Task: estimate the HSE06@PBE result for SrWO4 (space group I41/a) (at 6 GPa).
Answer: calculated band gap 6.35 eV

Task: estimate the PBE result for Sn (space group C2/m) (at 0.5 GPa) (remark: doubtful).
Answer: mean distance to the nearest neighbour 3.195 Å and shortest distance from Sn to another atom 3.195 Å

Q: What does PET-MAD-S 1.6 (machine-learned potential) give for orthorhombic Ga₃N₂As (space group Imm2, no. 44)?
A: The elastic Debye temperature is 467.8 K.

Task: estimate the PBE0@PBE result for monoclinic In₂GaAl₃N₆ (space group Cm, no. 8) (-1.6% uniaxial strain along [010]).
Answer: calculated smallest direct gap 3.274 eV